Computed values

low-density amorphous InGaZnO$_{4}$ (5.24 g/cm³), hydroxyl's O at interstitial H (charge -1; with two electrons trapped on metals) | HSE06 ΔSCF on r²SCAN geometries (remark: a learned potential made the glass; without the cell's charged background, about 0.2 eV higher per unit of positive charge; some sites may ionize in a larger cell; some sites aren't minima in HSE06; most sites include a lasting rearrangement of the glass; most sites are probably less stable than at charge +1) | average O 1s binding energy of the 6 sites bonded to 1 In and 1 Ga minus the average for O in the defect-free film 0.96 eV | average O 1s binding energy of the 6 sites bonded to 1 In and 1 Zn minus the average for O in the defect-free film 0.66 eV | average O 1s binding energy of the 3 sites bonded to 1 In and 2 Zn minus the average for O in the defect-free film 1.12 eV